Calculated properties

CCSD(T)//PBE0-D3(BJ) run on gas-phase reaction P(NMe2)3 + H2O → P(NMe2)2(OH) + HNMe2 (remark: not checked against measurements) finished: ΔH_rxn at 298 K = -15.2 kJ mol⁻¹
ωB97M(2)//PBE0-D3(BJ) run on gas-phase reaction Ir(C5Me5)(C2H4)2 + NH3 → Ir(NH2)(C2H4)2 + C5Me5H (remark: not checked against measurements) finished: ΔH_rxn at 298 K = 269.3 kJ mol⁻¹